| compound | space group | case | method | calculated energy band gap [eV] |
|---|---|---|---|---|
| PbCdSSe | P3m1 | -1% uniaxial strain along [11-20] | HSE06@PBE | 0.99 |